{"compound": "gaseous Ga2(C4H11OSi)2(CH2SiMe3)4 in the saturated vapor over solid Ga2(C4H11OSi)2(CH2SiMe3)4 (C4H11OSi has SMILES C[Si](C)(C)C[O-], CH2SiMe3 has SMILES C[Si](C)(C)[CH2-])", "system": "molecular crystal, space group P-1, 2 formula units per primitive cell", "method": "PBE0-D4//rev-vdW-DF2", "remark": "the same calculation in rev-vdW-DF2 missed its lab check on differences between like compounds; melting and decomposition are ignored; this method overstates metal-organics' vapor pressures, on average over tenfold", "gas-phase mole fraction at the 1 Torr saturation temperature": 1}
{"compound": "β-Si3N4", "space_group": "P63/m", "system": "C on Si's site next to a vacancy of N, on the N site with 3 Si neighbours at a mean 1.74 Å, net spin 1 μB at charge 0 and 0 μB at charge -1, in a metastable form at charge 0", "method": "DD-r2SCAN + one-dimensional multiphonon theory with HSE06 coupling", "remark": "from an extrapolated curve; other routes probably dominate; such values missed their lab check badly, and real capture can be far faster", "σp(T = 300 K) for direct multiphonon capture of a hole at a defect of charge -1 [cm²]": 3.3e-24}
{"compound": "wurtzite aluminum nitride", "space_group": "P6₃mc", "system": "Ge dopant on an Al site neighboring a Si dopant on an Al site, charge +1, spin 1/2, about Cs symmetry, nucleus: Al with 4 N at 1.88 to 1.90 Å, 6.21 Å from the atom with the most spin, mean of 2 alike", "method": "DD-PBE0 on HSE06 geometries", "remark": "this charge is never the stable one", "aluminum-27 nuclear quadrupole coupling eQV_zz/h [MHz]": 1.87, "spin density integrated over the atom's Voronoi cell [electrons]": 0.002}
{"compound": "non-crystalline Ga-Zn oxide of metal composition Ga:Zn = 2:1", "system": "O atom (neighbours Ga at 1.81 Å (which has 4 O), Ga at 1.91 Å (5 O), Zn at 1.99 Å (4 O)), defect-free, quenched sample 4, 1 eV broadening, energy scale calibrated to ZnO's measured peak", "method": "LAK with a full core hole on r2SCAN geometries", "remark": "not checked against measurements; a learned potential made the glass", "O K-edge absorption cross section at the 1st of 4 peaks [Mb]": 1.01, "maximum cross-section σ_max of O K-edge absorption peak 2 of 4 [Mb]": 0.99, "O K-edge absorption cross section at the 3rd of 4 peaks [Mb]": 0.75, "O K-edge XAS peak cross-section (peak 4 of 4) [Mb]": 0.57}
{"compound": "aqueous [Pd(CH2N5)(OH)(H2O)2]", "system": "square planar, singlet, ligand bound by 1 ring N; ligand, in any protonation state: 5-aminotetrazolate", "method": "B3LYP-D4/C-PCM with no outer waters", "oxygen–hydrogen bond length for the most positive hydrogen [Å]": 0.974, "zero-point energy [kJ mol⁻¹]": 308.3, "coordination number of palladium": 4}
{"compound": "freestanding ZrO₂ membrane with (101) faces and 8 cation layers, derived from the polar oIII polymorph (Pca2_1)", "system": "polar axis c, with 1 × (O²⁻ added on the positive face and O²⁻ taken off on the negative face) per 37 Å² cell", "method": "r2SCAN+rVV10", "remark": "not checked against measurements; includes the effect of the field from its faces' net charge; the bare film is only metastable", "reaction energy ΔEr for placing charges on the bare slab's two surfaces (per pair, exothermic if negative) [eV]": -0.757}
{"compound": "interstitial H near the interface of Al2SiO5 on GaN(0001)", "system": "2.3 Å into the amorphous Al2SiO5 from interface 2, the N face, (000-1), of GaN against Al2SiO5, bonded to 2 O at charge +1, bonded to 1 Al at charge -1", "method": "r2SCAN meta-GGA", "remark": "one site in one model; shallow levels aren't counted", "equilibrium charge state with EF = E_VBM of GaN [e]": 1, "stable charge state for the Fermi level at the GaN conduction band minimum [e]": -1}
{"compound": "single Cr adatom on the Pt(100) surface", "method": "r2SCAN+rVV10", "shortest adatom–Pt bond length at the saddle point of the hop with the lowest activation energy [Å]": 2.43, "Δz from the clean surface's topmost atom, at the saddle point of the hop with the lowest activation energy [Å]": 1.93, "net atomic charge from Bader analysis at the saddle of the easiest hop [e]": 0.88, "size of the adatom's Hirshfeld spin moment at the activated state of the easiest hop [μB]": 4.10}
{"compound": "adatom of nitrogen on the Al₃Ti(110) surface terminated by aluminum atoms", "system": "1.4 N atoms/nm², most stable site", "method": "rev-vdW-DF2", "lowest of the three vibrational frequencies of N (host atoms fixed) [cm-1]": 440, "N vib. freq. (fixed host, 2nd highest of 3 modes) [cm-1]": 534, "N vibrational frequency (highest of three modes, frozen lattice) [cm-1]": 589}
{"compound": "CHC on Si-terminated NbSi₂(101̄2) with 11.7 preadsorbed Si atoms per nm²", "system": "1.53 nm² cell", "method": "r2SCAN+rVV10//rev-vdW-DF2", "remark": "the same calculation in rev-vdW-DF2 missed its lab check on clean surfaces; the surface itself rearranges; the layer has a lower arrangement that the search missed", "ΔEf [CH₄(g)/H₂(g) reference] [eV]": 3.21, "change in adsorption energy relative to the clean surface (positive = weaker binding) [eV]": 0.83}
{"compound": "ScAl", "space_group": "Pm3̄m", "system": "vacancy-mediated migration of Ir, on Sc's site, paired with a vacancy of Sc", "method": "r2SCAN meta-GGA", "remark": "this method missed its lab check; may not be converged with the cell's size", "Ea for diffusion at constant cv [eV]": 1.23}
{"compound": "corundum (alumina)", "system": "Na dopant on an Al site, charge 0, spin 1, about C1 symmetry, nucleus: Al with 6 O at 1.78 to 2.03 Å, 1.96 Å from the atom with the most spin, mean of 2 alike", "method": "DD-PBE0 on HSE06 geometries", "remark": "the isotropic part lacks core polarization", "²⁷Al isotropic hyperfine coupling constant [MHz]": -8.16, "²⁷Al dipolar hyperfine coupling b (A∥ = a_iso + 2b) [MHz]": 0.47}
{"compound": "fluorinated anatase TiO₂ (101) surface bearing 5.2 terminal F/nm² and 5.2 bridging F/nm², after 0.9 O/nm² were each substituted by 2 F", "system": "reaction O(surface) + F2(g) → 2 F(surface) + 1/2 O2(g), 1.16 nm² cell", "method": "HSE06//r2SCAN+rVV10", "remark": "not checked against measurements; a rebuilt layer, which a real surface needn't reach", "mean differential reaction energy over the range from zero to this coverage [eV]": -3.39}
{"compound": "hydroxylated bixbyite Y2O3(111), with 3.1 bridging OH per nm²", "system": "O atom (in C2F3O2; bonded to C, and to Y of the surface) of the adsorbed product of the step OH* + CF3COOH → O2CCF3* + H2O, coverage 0.52 per nm²", "method": "PBEsol ΔSCF on r2SCAN+rVV10 geometries", "remark": "its lab check passed, but had no case like this; the product may have lower forms; less sure, as electrons probably drifted into a level that the hole pulls down", "binding energy Eb of the oxygen 1s level with respect to the vacuum level of the surface without adsorbates (calibrated to one measured line) [eV]": 536.44, "O 1s relative binding energy (substrate line set to zero) [eV]": 3.29}
{"compound": "aqueous reaction H15FSi10 (SMILES F[Si]12[SiH2][SiH]3[SiH2][SiH]([SiH2][SiH]([SiH2]3)[SiH2]1)[SiH2]2) + S(O)2(OH)(OOH) → H15FOSi10 (SMILES F[Si]12O[SiH2][SiH]3[SiH2][SiH]([SiH2][SiH]([SiH2]3)[SiH2]1)[SiH2]2) + H2SO4", "system": "undissociated molecules at 1 mol/L in pure water, no explicit solvent", "method": "PBE0-D3(BJ)/SMD//B3LYP-D4", "remark": "checked against only a few measurements", "ΔrG(25 °C) [kJ mol⁻¹]": -495.5}
{"compound": "diamond-cubic germanium", "system": "vanadium at an interstitial site, at the measured lattice, charge +1, spin 2, about Td symmetry, nucleus: Ge with 4 Ge at 2.45 Å, 6.33 Å from the atom with the most spin, mean of 24 alike", "method": "r2SCAN on HSE06 geometries", "remark": "a mean over unlike nuclei or directions", "spin density integrated over the atom's Voronoi cell [electrons]": 0.004}
{"compound": "the reactant complex of the gas-phase abstraction MoCp2Cl2 + SiH3 → MoCp2Cl + SiH3Cl", "system": "doublet", "method": "PBE0-D3(BJ)//ωB97X-D3(BJ)", "remark": "not checked against measurements", "H(298 K) − ΣH(free reactants, 298 K) [kJ mol⁻¹]": -13.3}
{"compound": "bare α-quartz SiO2(0001), closed by siloxane bridges", "system": "one impact of a neutral 25 eV Ar atom, incident along the normal, aimed at a point 0.1 Å from the highest Si atom, on a line that passes 1.57 Å from O at the top and 1.51 Å from O 0.1 Å below the top, slab at 0 K, at the moment of the greatest force on the projectile", "method": "r2SCAN+rVV10 on r2SCAN geometries", "remark": "not checked against measurements; one trajectory, not a mean", "system potential energy measured from that of the unperturbed target and the free projectile [eV]": 15.64}
{"compound": "bare GaAs(110)", "system": "etch step *AsH2 + *AsH → *As + AsH3(g) (AsH3 forming from AsH2 and a neighbouring AsH; once the site has reacted with 3 HF), 1.35 nm² cell", "method": "HSE06-D3(BJ)//r2SCAN+rVV10", "remark": "its k-points omit Γ, so the gap may be too wide; the product's form varies between like surfaces; the reference surface relaxed to a lower form", "theoretical thin-slab E_gap incl. surface states after reaction and desorption of any volatile product [eV]": 2.10, "vacuum-referenced energy of the slab's highest occupied state after reaction and desorption of any volatile product [eV]": -6.31, "lowest unoccupied energy level of the slab relative to vacuum after the reaction step and removal of any gaseous product [eV]": -4.20}
{"compound": "Si₂Cl₆* → SiCl₂SiCl₃* + Cl* on Ni/Si-terminated NiSi(111) with 1.9 Cp/nm² preadsorbed", "system": "1.54 nm² cell", "method": "optB88-vdW//rev-vdW-DF2", "remark": "the same calculation in rev-vdW-DF2 missed its lab check on clean surfaces' barriers", "intrinsic activation energy of the surface step, from the adsorbed reactant [eV]": 0.52, "ETS − E(gas-phase reactant) [eV]": -0.44}
{"compound": "attack of acetic acid on the Si-N bond of the silicon nitride model cluster SiF₃-NHSiH₃ in aqueous solution, cleaving that bond", "system": "3 further explicit waters, etchant at 1 mol/L, associative path", "method": "r2SCAN-D4/SMD//B3LYP-D4", "remark": "this method missed its lab check; another of the molecules may react from a side branch more easily; ωB97M-V's Si-N barriers are far below those from measured etch rates", "log10 of the pseudo-first-order Eyring rate constant per bond in s⁻¹ at 25 °C and 1 mol/L etchant": 5.6}
{"compound": "thermal ALD of MoSi2 on Si-terminated hexagonal MoSi2(10-11) from Mo(PF3)6, then SiH2I2", "system": "doses: 10 Pa for 2 s then 100 Pa for 10 s, with 5 s purges", "method": "a mean-field microkinetic model on optB88-vdW//rev-vdW-DF2 (worse than guessing on published processes)", "remark": "this model missed its lab check; saturation is unsure, as dense layers rebuild the surface; no growth of MoSi2; that may be false, as this functional puts deposition too far uphill", "net Mo GPC at 400 °C [atoms/nm²]": 0.00, "net Si GPC at 400 °C [atoms/nm²]": 0.00}
{"compound": "short-circuited TiN(111)/wz-Al₀.₆₇Sc₀.₃₃N(0001)/TiN(111) heterostructure with each electrode terminated by its Ti plane", "system": "8 cation planes thick, ordered alloy with zigzag chains of the rarer cation, rock-salt TiN strained to fit the film, single domain, with Y in place of all the outermost cations at its top interface, polarized toward the top interface", "method": "HSE06 band edges on the r2SCAN+rVV10 line-up", "remark": "this method missed its lab check; the electrode is strained by up to 5.6%; an interface reacted", "Schottky barrier for electrons ΦBn (P away from the contact) [eV]": 1.09, "electron barrier height for polarization directed toward the interface [eV]": 1.39, "p-type SBH (polarization away from the interface) [eV]": 3.19, "p-type SBH (polarization into the interface) [eV]": 2.89}
{"compound": "elementary step cyclo[CH(SiI₂)CHCHCHCH]_ads → Cp_ads + SiI₂_ads at the silicon/titanium-terminated Ti₅Si₃(0001) surface", "method": "harmonic transition-state theory on RPBE//rev-vdW-DF2", "remark": "the surface itself rearranges; the program warned about an electronic state", "log10 of the forward rate constant in s⁻¹ at 200 °C": 3.0, "log10 of the forward rate constant in s⁻¹ at 300 °C": 4.7, "log10 of the forward rate constant in s⁻¹ at 400 °C": 6.0}